DFT results

We ran hybrid DFT (HSE06) on an O vacancy (charge +1; the missing O was bonded to 2 In and 1 Ga; nearest metals In at 2.0 Å, Ga at 3.1 Å, In at 3.1 Å, Ga at 3.2 Å and Ga at 3.2 Å) in amorphous In-Ga oxide (In:Ga = 1:1) (remark: not checked against measurements; a learned potential made the glass) and found that its E(q) − [E(q+1) + E(q−1)]/2 (positive means charge state q is never stable) is 0.21 eV.
When an O vacancy holding one H (charge 0; as H on metal; the missing O was bonded to 1 In and 2 Ga; nearest metals Ga at 1.9 Å, In at 1.9 Å, Ga at 2.1 Å, Ga at 3.1 Å and Ga at 3.6 Å) in a-InGaZnO (In:Ga:Zn = 2:3:1) is calculated with hybrid DFT (HSE06) (remark: not checked against measurements; a learned potential made the glass), the E(q) − [E(q+1) + E(q−1)]/2 (positive means charge state q is never stable) is 1.01 eV.
When an O vacancy holding one H (charge 0; as H on metal; the missing O was bonded to 4 Zn; nearest metals Zn at 2.0 Å, Zn at 2.0 Å, Zn at 2.0 Å, Zn at 2.2 Å and Zn at 3.2 Å) in amorphous In-Ga-Zn oxide (In:Ga:Zn = 1:3:6) is calculated with hybrid DFT (HSE06) (remark: not checked against measurements; a learned potential made the glass; it may ionize in a larger cell), the E(q) − [E(q+1) + E(q−1)]/2 (positive means charge state q is never stable) is 0.63 eV.
We ran hybrid DFT (HSE06) on an O vacancy (charge +1; the missing O was bonded to 3 Ga; nearest metals Ga at 1.8 Å, Ga at 1.9 Å, Ga at 2.2 Å, Ga at 3.4 Å and Ga at 3.5 Å) in glassy Ga2O3 (remark: not checked against measurements; a learned potential made the glass) and found that its E(q) − [E(q+1) + E(q−1)]/2 (positive means charge state q is never stable) is 1.35 eV.